DFT results

## low-density a-InGaZnO4 model with ρ = 5.24 g·cm⁻³, Ga atom (with a share of the trapped electrons; neighbours O at 1.84, 1.87 and 1.99 Å; nearest metal Ga at 2.57 Å; 1.45 Å from the defect) at an O vacancy (charge 0; the missing O was bonded to 2 Ga and 1 Zn; nearest metals Ga at 1.4 Å, Ga at 1.6 Å, Zn at 2.2 Å, Ga at 3.3 Å and In at 3.3 Å)
DFT-r2SCAN results
remark: such values missed their lab check; a learned potential made the glass
quadrupole coupling C_Q of ⁷¹Ga: 20.8 MHz
field-gradient asymmetry η: 0.48

## amorphous Si3N4 with 4.3 NH2 and 4.3 NH per nm², Hf(NO3)4 adsorbed on a full inhibitor layer of acetic acid (bound by AcOH + NH2* → C2H3O2* + NH3; 4.3 per nm²), less one molecule per cell,, 1.16 nm² cell
r²SCAN+rVV10 results
remark: one patch of a glass that a learned potential made; the slab has a lower form
shortest distance from the molecule's O to the surface's Si: 2.08 Å
shortest distance from the molecule's Hf to an inhibitor's O: 2.21 Å
shortest distance from the molecule's Hf to the surface's N: 2.28 Å
height of the precursor's Hf above the undisturbed layer's top heavy atom: -0.6 Å
net Bader charge of the adsorbed molecule: -0.27 e

## gaseous Ru(allyl)I(CO)3, name: (allyl)tricarbonyliodoruthenium
ωB97X-D3(BJ) results
zero-point energy: 2.709 eV

## bond scission of adsorbed OSiO that gives SiO* and O* on molybdenum (321)
r²SCAN+rVV10//rev-vdW-DF2 results
remark: not checked against measurements
reaction energy (each species adsorbed separately): -0.87 eV

## amorphous Ga-Zn-O with Ga:Zn = 1:1, O atom (bonded to 3 Ga at 1.85 to 1.89 Å) (the lower in coupling of 2 such), defect-free, quenched sample 1
HSE06 on r²SCAN geometries results
remark: such values missed their lab check; a learned potential made the glass
quadrupole coupling C_Q of ¹⁷O: 4.30 MHz

## BH2N(C(CH3)(NCH(CH3)2))(CH(CH3)2)* → iPr-amd* + BH2* on Cu(111), iPr-amd: N,N'-diisopropylacetamidinate
harmonic transition-state theory on optB88-vdW//rev-vdW-DF2 results
remark: the same calculation in rev-vdW-DF2 missed its lab check on barriers
log10 of the forward rate constant in s⁻¹ (200 °C): 1.2
log10 of the forward rate constant in s⁻¹ (300 °C): 3.3
log10 of the forward rate constant in s⁻¹ (400 °C): 4.8
log10 of the backward rate constant in s⁻¹ (300 °C, per site at unit coverages): 11.0
log10 of the reaction probability per collision from the gas (300 °C): -6.9

## ligand loss from Al(N(CH3)2)2* to give Al(N(CH3)2)* and N(CH3)2* on aluminum/nickel-terminated NiAl(110)
optB88-vdW//rev-vdW-DF2 results
remark: the same calculation in rev-vdW-DF2 missed its lab check
activation barrier from the adsorbed reactant: 1.11 eV

## SiO2 (amorphous, F coverage 4.1 nm⁻²), etch step (*O)2SiF2 + HF(g) + NH3(g) → (*O)SiF3 + *OH + NH3(g) (HF breaking the Si-O back bond, with NH3 as the proton's relay), at the Si that starts bonded to F at 1.56, F at 1.58, O at 1.60 and O at 1.61 Å, whose 1.61 Å bond breaks, 1.45 nm² cell
r²SCAN+rVV10 results
remark: one patch of a glass that a learned potential made; one site of one small amorphous model; the surface is metastable, as it has a lower form
change in the cell's outward dipole (after the step, with any gaseous product gone, from the surface before the step): 0.09 e Å

## gas-phase ion-pair formation e⁻ + SiH3(Me-amd) → SiH2(Me-amd)⁺ + H⁻ + e⁻, Me-amd: N,N'-dimethylacetamidinato
PBE0-D3(BJ)//ωB97X-D3(BJ) results
remark: not checked against measurements
thermochemical threshold energy at 0 K: 7.50 eV

## Al(CH3)I2 adsorbed on Al/Sc-terminated Al3Sc(111)
RPBE//rev-vdW-DF2 results
remark: the same calculation in rev-vdW-DF2 missed its lab check
adsorption energy (negative if bound): -1.12 eV
formation energy (against Al(s), CH4(g), HI(g) and H2(g)): -2.36 eV

## gaseous CuH, name: copper monohydride
ωB97M-V//ωB97X-D3(BJ) results
Cu 3d share of the orbital emptied by vertical ionization: 37 %
Cu 4s share of the orbital emptied by vertical ionization: 34 %
H 1s share of the orbital emptied by vertical ionization: 26 %
root-mean-square radius of the orbital emptied by vertical ionization: 1.3 Å

## vacant O site in amorphous In–Ga–Zn oxide (In:Ga:Zn = 3:2:1), 174-atom sample no. 5
DFT-r2SCAN results
remark: a learned potential made the glass; not checked against measurements
mean energy over all O sites, relative to the most stable form found (charge +2, each only locally relaxed): 1.18 eV
standard deviation of the energy over all O sites (charge +2, each only locally relaxed): 0.61 eV

## hydroxylated monoclinic HfO2(-111), with 2.3 terminal OH and 2.3 bridging OH per nm², band of the antisymmetric C-H stretch of CH3 bonded to N (the higher in wavenumber of 2 such; 2 modes per cell) at the reacting site after the step O-H* + SiMe2(NMe2)2 → O-SiMe2(NMe2)* + HNMe2, 1.3 nm² cell
r²SCAN+rVV10 results
remark: the product may have lower forms
mean length of the stretching bonds: 1.090 Å
Cartesian force constant between the bond's two atoms (along the bond): 30.6 eV/Å²

## zinc blende GaAs [No. 216], Cl atom occupying an As lattice site, neutral, Cl relaxed off the site, 1e20 defects/cm³
HSE06 (partly with r²SCAN force constants) + T-matrix and Boltzmann transport results
remark: the same calculation in r2SCAN missed its lab check; rough, as an atom is too loosely held to be harmonic
mean phonon-defect scattering rate (0.5 THz): 1.6 ns⁻¹
mean phonon-defect scattering rate (1 THz): 260 ns⁻¹
mean phonon-defect scattering rate (1.5 THz): 64 ns⁻¹
mean phonon-defect scattering rate (2 THz): 96 ns⁻¹
mean phonon-defect scattering rate (3 THz): 88 ns⁻¹
mean phonon-defect scattering rate (4 THz): 180 ns⁻¹

## wurtzite AlN [No. 186], Au atom occupying an Al lattice site, in its lowest form at each charge
DFT-r2SCAN results
remark: not checked against measurements
transition level above valence band (-1/-2): 2.32 eV
pressure coefficient of the transition level's height above the valence band (-1/-2): 8 meV/GPa
pressure coefficient of the transition level's depth below the conduction band (-1/-2): 34 meV/GPa

## gaseous W(NtBu)2, name: bis(tert-butylimido)tungsten
binary-encounter-Bethe (BEB) theory on Hartree-Fock orbitals with an ωB97M-V threshold results
remark: not checked against measurements; Hartree-Fock's electronic state may differ from DFT's; spin-contaminated
total electron-impact ionization cross section at 50 eV: 28.8 Å²
total electron-impact ionization cross section at 70 eV: 30.4 Å²
total electron-impact ionization cross section at 100 eV: 29.5 Å²
total electron-impact ionization cross section at 200 eV: 23.4 Å²
total electron-impact ionization cross section at 500 eV: 13.7 Å²
total electron-impact ionization cross section at 1000 eV: 8.30 Å²

## Ge-doped polar orthorhombic (Pca2_1) Hf0.5Zr0.5O2 with Ge on 3.12% of the cation sites and uncompensated vacancies on 1.56% of the O sites, stress-free, one quasi-random Zr16Hf15GeO63 cell, uniform polarization reversal through the tetragonal structure
DFT (LDA) results
remark: not checked against measurements
switching barrier: 45.2 meV per formula unit
energy of the reversed state relative to the start, with the dopants left in place: 27.3 meV per formula unit
spontaneous polarization (half the charge switched along c): 51.3 μC/cm²

## CH2CNHCH2 on Ru(0001)
rev-vdW-DF2 results
net Bader charge on the adsorbate: -0.51 e
work function change on adsorption (one adsorbate per 1.02 nm²): -0.83 eV
highest harmonic wavenumber of the adsorbate: 3300 cm-1

## V_O with added F near the a-Al2O3/a-InGaZnO4 interface, 6.4 Å into the amorphous InGaZnO4 from interface 1
DFT-r2SCAN results
remark: one site in one model; shallow levels aren't counted
stable charge across the gap of amorphous InGaZnO4: 1 e

## gas-phase oxidative addition MoCp2 + SiH2Cl2 → Mo(SiH2Cl)Cp2Cl
PW6B95-D3(BJ)//ωB97X-D3(BJ) results
remark: the same calculation in ωB97M-V missed its lab check on activation energies
activation enthalpy at 298 K (from separated reactants, triplet path): -18.7 kJ/mol

## polar dissociation of gaseous TiCl3(OCH2CF3) under electron impact (negative ion: TiCl3⁻, positive ion: rearranged OCH2CF3⁺)
B2GP-PLYP-D3(BJ)//ωB97X-D3(BJ) results
remark: not checked against measurements
thermochemical threshold energy at 0 K: 10.04 eV

## AlHMe2 adsorbed on Si(100)-(2×1), with one H on each dimer atom, coverage 0.85 per nm², intact
r²SCAN+rVV10 results
remark: at best metastable, as a reacted form is lower in r2SCAN+rVV10
net Bader charge on the adsorbate: 0.04 e
vacuum level shift on adsorption: 0.03 eV

## the gas-phase dissociative ionization e⁻ + RuO3F2 → RuO2F2⁺ + O + 2 e⁻
CCSD(T)//ωB97X-D3(BJ) results
remark: not checked against measurements; some of this molecule's thresholds have a large triples correction
thermochemical threshold energy at 0 K: 12.79 eV

## dissociation of adsorbed AlH2(N(CH3)3) into adsorbed AlH2 and adsorbed N(CH3)3 on Al/Co-terminated CoAl(110)
optB88-vdW//rev-vdW-DF2 results
remark: this method puts whole depositions too far uphill
reaction energy (each species adsorbed separately): 0.15 eV